Simulation summary

Task: estimate the r²SCAN+rVV10 result for the reaction C2H2(g) → C2H2* (addition to dangling bonds; one C atom bonds to each site) at two top atoms that face each other across a trough (bare Ge and bare Ge) on otherwise H-saturated Si(110) (1.25 nm² supercell).
Answer: C–Ge bond distance in the final state (FS) for the shorter of the two new bonds 1.97 Å and r(C-Ge) of the longer of the two newly formed bonds in the final state 1.97 Å